{"formula": "trigonal V6CrAl2", "sg": "P-3m1, no. 164", "xc": "r²SCAN", "mean Bader charge on vanadium atoms [e]": 0.15, "mean Bader charge on chromium atoms [e]": -0.55, "mean Bader charge on aluminum atoms [e]": -0.19}
{"formula": "trigonal Na2RhCuH6", "sg": "P-3m1, no. 164", "xc": "r²SCAN", "per-atom electron population of the occupied Rh(4d) states": 8.4, "barycentre of the filled part of the Rh 4d band referenced to the valence band edge Ev [eV]": -3.36, "per-atom electron population of the occupied Cu(3d) states": 9.8, "barycentre of the filled part of the Cu 3d band referenced to the valence band edge Ev [eV]": -1.81, "per-atom electron population of the occupied H(1s) states": 1.3, "barycentre of the filled part of the H 1s band referenced to the valence band edge Ev [eV]": -4.64}
{"formula": "tetragonal Hf3FeAl12", "sg": "P4/mmm, no. 123", "xc": "r²SCAN", "magnitude of the spin contribution to the iron magnetic moment in the presence of SOC [μB]": 2.06}
{"formula": "orthorhombic Cu2MgO4", "sg": "Pbcm, no. 57", "xc": "r²SCAN", "mean Bader charge on copper atoms [e]": 1.31, "mean Bader charge on magnesium atoms [e]": 1.78, "mean Bader charge on oxygen atoms [e]": -1.10}
{"formula": "orthorhombic Sm3InS6", "sg": "Pnnm, no. 58", "xc": "r²SCAN shifted to the HSE06 gap", "refractive index at 589 nm for light polarized along a": 2.85, "refractive index nb at 589 nm": 2.98, "index of refraction for c-polarized light (589 nm)": 2.89}
{"formula": "Ag2ZrF6", "sg": "C2/c", "xc": "r²SCAN", "effective mass of electrons [m_0]": 0.60}
{"formula": "orthorhombic CaFeAmO4", "sg": "Cmc21, no. 36", "xc": "r²SCAN+U", "closest Fe–O contact distance [Å]": 1.96, "closest Ca–O contact distance [Å]": 2.23, "closest Am–O contact distance [Å]": 2.27}
{"formula": "C13H14AgClN2O4S2", "sg": "P-1", "xc": "r²SCAN+rVV10", "E_hull [meV per atom]": 455, "energy of cohesion [eV/atom]": 4.49, "crystallographic density Dx [g/cm³]": 2.02}